Calculations on Tl7InS4 (P3m1) with HSE06 yield a bulk modulus B0 of 11 GPa.
Calculations on ZrWGe2Si2 (C2/m) with PBEsol yield a calculated E_gap of 0.0 eV.
With MACE-MPA-0 (machine-learned potential), we obtain for BaGaSi (Pmmm) a mean atomic volume of 27 Å3/atom.
With HSE06, we obtain for Cu5In (C2/m) (+1.5% biaxial strain in the (001) plane) a mean atomic volume of 14 Å3/atom.
With r2SCAN, we obtain for Co2AgSi2 (P4/mbm) a resistivity ρ at 300 K of 13 micro-ohm cm.
With PBEsol, we obtain for BaAuO2 (C2/m) a mean electronic dielectric constant ε∞ of 6.026 and a n_avg (long-wavelength limit, mean over directions) of 2.455.
Calculations on NaKInGaF6 (F-43m) with PBEsol yield an arithmetic mean of the Voigt and Reuss shear moduli of 14.66 GPa, a Young's modulus (Voigt–Reuss–Hill average) of 39.95 GPa, a highest Γ-point phonon frequency of the simulation cell of 525.5 cm^-1, an isotropic Poisson ratio (VRH) of 0.362, a polycrystalline longitudinal sound velocity of 4.050 km/s and a polycrystalline shear wave velocity of 1.882 km/s.
Calculations on ZrAuZn4 (P6/mmm) with r2SCAN+SOC yield a mean atomic volume of 16 Å3/atom.